DFT results

hydroxylated w-ZnO(0001) with a bridging OH coverage of 5.6 nm⁻², surface Zn atom (bonded to 4 O; 1.3 Å below the adsorbate-free surface's top heavy atom; one of 3 alike) beside reacted AlEt3 (split into C4H10Al (on O) and C2H5 (on Zn)), at a coverage of 0.92/nm² / HSE06 ΔSCF on r2SCAN+rVV10 geometries (remark: its lab check passed, but had no case like this; the slab has an unscreened polarization field; the slab's own field lowers the top's lines by roughly 0.2 eV against the substrate's; other products may be lower) / Zn 2p3/2 chemical shift referenced to the substrate's own Zn 2p3/2 line: 0.43 eV
clean Pt(111) surface, Si atom (in Cl3Si; bonded to 3 Cl, and to Pt of the surface) of the adsorbed product of the step SiCl4 → SiCl3* + Cl*, at a coverage of 0.94/nm² / RPBE ΔSCF on r2SCAN+rVV10 geometries (remark: its lab check passed, but had no case like this; the program warned about the relaxation's electronic state; the product may have lower forms) / Si 2p3/2 core-level binding energy relative to E_F (calibrated against one experimental peak): 101.34 eV
amorphous phase of InGaZnO4 (3 K/ps quench), O atom (neighbours Ga at 1.87 Å (which has 4 O), Zn at 2.09 Å (4 O), In at 2.15 Å (5 O), In at 2.27 Å (6 O); 2.25 Å from the defect) at an O vacancy (charge +2; the missing O was bonded to 2 In, 1 Ga and 1 Zn; nearest metals In at 2.0 Å, Zn at 2.1 Å, Ga at 2.3 Å, In at 2.8 Å and In at 2.8 Å), 1 eV broadening applied, energy calibrant: measured ZnO peak / r2SCAN with half a core hole (remark: such values missed their lab check; a learned potential made the glass; includes a lasting rearrangement of the glass) / O K-edge absorption onset at a cross section of 0.25 Mb: 531.95 eV / spectral centroid E_c of the oxygen K-edge absorption in the range 528 to 548 eV: 538.72 eV / photon energy of the 1st of 2 absorption maxima at the oxygen K edge: 535.3 eV / energy of the 2nd of 2 peaks in the O K-edge XANES: 538.4 eV
bare Mo(110), band of the antisymmetric Mo-N stretch of NH2 bonded to two Mo (2 modes per cell) at the reacting site after the step N2H4 → NH2* + NH2* (N2H4 dissociates at its N-N bond), 1.1 nm² cell / PBEsol (remark: such values missed their lab check in r2SCAN+rVV10; the product may have lower forms) / intensity-weighted average harmonic wavenumber: 345 1/cm